Task: estimate the r2SCAN+D3(BJ) result for tetragonal Ga2AlPAs2 in I-4m2 ((100) biaxial strain, ε = -1.2%).
Answer: hole mass (harmonic mean over directions) 0.236 m_e, energy relative to the unstrained cell 3.586 meV/atom and mean in-plane stress, positive in tension -2.178 GPa

Q: What does AM05 give for InGa2AlO6 in R3 (remark: doubtful)?
A: The hole mass (harmonic mean over directions) is 1.647 m_e.

Q: What does r2SCAN+rVV10 give for trigonal Ga8Te2Se3S3 in P3m1?
A: The hole mass (harmonic mean over directions) is 0.275 m_e.

Q: What does r2SCAN give for orthorhombic SnGe2O6 in C222 (remark: doubtful)?
A: The hole mass (harmonic mean over directions) is 3.528 m_e.

Q: What does LDA (VWN) give for rhombohedral NaLiClBr in R3m (remark: doubtful)?
A: The hole mass (harmonic mean over directions) is 0.986 m_e.

Q: What does r2SCAN give for tetragonal Ba2PbHf3O9 in P4/mmm (P = 5 GPa) (remark: doubtful)?
A: The hole mass (harmonic mean over directions) is 1.563 m_e.

Q: What does PBEsol give for Pb2SnTiO6 in P4/mmm?
A: The hole mass (harmonic mean over directions) is 0.489 m_e.

Q: What does PBEsol give for monoclinic ZrSiC2 in Cm?
A: The hole mass (harmonic mean over directions) is 0.498 m_e.

Task: estimate the TPSS result for InAu7O4 in C2/m (remark: doubtful).
Answer: hole mass (harmonic mean over directions) 0.982 m_e

Q: What does PBEsol give for tetragonal Ba2SnZrO6 in P4/mmm (remark: doubtful)?
A: The hole mass (harmonic mean over directions) is 1.095 m_e.

Task: estimate the GLLB-SC result for monoclinic Ge3SiO8 in C2/m (under uniaxial strain of -2.4% in the [001] direction, other dimensions fixed).
Answer: hole mass (harmonic mean over directions) 1.643 m_e

Task: estimate the PBE+D3(BJ) result for trigonal WSSe in P-3m1 ((0001) biaxial strain, ε = -2%) (remark: doubtful: the gap is so narrow that the bands may be inverted).
Answer: hole mass (harmonic mean over directions) 1.219 m_e